Calculated properties

compound & symmetry & case & method & calculated minimum direct band gap [eV] \\
\hline
beryllium copper iodide BeCu$_2$I$_4$ & I$\bar{4}$2m, No. 121 & (101) face, 5.3 Å thick & DFT-HSE06 & 4.124 \\
platinum sulfide PtS$_2$ & Pbca, No. 61 & nanosheet, 1 layer thick & r2SCAN+rVV10 & 2.224 \\